DFT results

PET-MAD, on structures that it relaxed and DFT didn't predicts that the (001) Ir2 Si2 Zr1 surface (space group I4/mmm) (remark: on (001), next to Si and Zr) has a barrier to splitting adsorbed H2 by a learned potential, which relaxed the structures of 0.35 eV, a transition-state energy for splitting H2 by a learned potential, which relaxed the structures of -0.22 eV and an energy of H2's fragments side by side by a learned potential, which relaxed the structures of -0.77 eV.

PET-MAD, on structures that it relaxed and DFT didn't predicts that the (0001) surface of WRu7 (space group P-6m2) (remark: on the Ru side of (0001), next to Ru) has a barrier to splitting adsorbed H2 by a learned potential, which relaxed the structures of 0.03 eV, a transition-state energy for splitting H2 by a learned potential, which relaxed the structures of -0.06 eV and an energy of H2's fragments side by side by a learned potential, which relaxed the structures of -0.80 eV.